DFT results

a V_O carrying 2 extra H atoms near the amorphous Al2O3/orthorhombic Hf0.5Zr0.5O2(100) interface (in the amorphous Al2O3, 0.7 Å away from interface 1) was studied in HSE06 (remark: one site in one model; a metastable level; this method missed its lab check), where its ε(+2/+1) − E_VBM (orthorhombic Hf0.5Zr0.5O2) equals 5.00 eV and its ε(+1/0) − E_VBM (orthorhombic Hf0.5Zr0.5O2) equals 2.68 eV.
a V_O carrying 2 extra H atoms near the amorphous SiO2/orthorhombic Hf0.5Zr0.5O2(100) interface (in the amorphous SiO2, 1.9 Å away from interface 1) was studied in TASK (remark: one site in one model; the passivant doesn't stay bonded at the defect; the same calculation in HSE06 missed its lab check), where its ε(+2/0) − E_VBM (orthorhombic Hf0.5Zr0.5O2) equals 2.85 eV and its ε(0/-2) − E_VBM (orthorhombic Hf0.5Zr0.5O2) equals 4.32 eV.